1. O dangling bond singly back-bonded to Si near the interface of SiO2 on an Si(111) substrate, 4.2 Å into the a-SiO2 from interface 1: TASK (remark: one site in one model; one charge is only metastable; the defect moves or rebonds away from this site; its rebonding leaves an atom further out short of a bond; the same calculation in HSE06 missed its lab check) ε(+1/0) − E_VBM, Si -0.05 eV
2. O vacancy near the interface of HfO2/SiO2 on Si(001), second SiO2/HfO2 interface (3), 1.7 Å into the amorphous SiO2, at a site bonded to 2 Si: hybrid DFT (HSE06) (remark: one site in one model; one charge is only metastable; this method missed its lab check) ε(+1/0) − E_VBM, Si -0.95 eV, separation of the Si conduction-band bottom from the +1/0 charge-state transition level, E_CBM − ε 2.08 eV, ε(+1/0) − E_VBM, a-HfO2 2.27 eV, E_C − E_t (+1/0, a-HfO2) 3.29 eV, ε(+1/0) − E_VBM, a-SiO2 2.88 eV, E_C − E_t (+1/0, a-SiO2) 4.59 eV
3. interstitial O near the interface of Al2O3 on Si(001), 1.9 Å into the Si from interface 2, the lower (001) face of Si against Al2O3, bonded to 2 Si at charge 0, bonded to 2 Si at charge -2: hybrid DFT (HSE06) (remark: one site in one model; a metastable level; includes a wider rearrangement of the stack; its rebonding leaves an atom further out short of a bond; not converged with the cell's size; its depth differs with its charge; this method missed its lab check) ε(-1/-2) − E_VBM, Si 1.05 eV, separation of the Si conduction-band bottom from the -1/-2 charge-state transition level, E_CBM − ε 0.08 eV, ε(-1/-2) − E_VBM, a-Al2O3 4.47 eV, E_C − E_t (-1/-2, a-Al2O3) 0.97 eV
4. missing N atom near the interface of a Si3N4 film on Si(111), 2.4 Å deep in the a-Si3N4 layer measured from interface 1, bonded to 3 Si: HISS (remark: one site in one model; one charge is only metastable; the same calculation in HSE06 missed its lab check) ε(+1/0) − E_VBM, Si 2.89 eV